Calculated properties

compound & space group & functional & avg. NN distance at the Cd site (12 neighbors) [angstrom] \\
\hline
Au8Cd3 & C2/m & DFT-r2SCAN & 2.949 \\
AgCuCd4 & C2/m & DFT-r2SCAN & 3.015 \\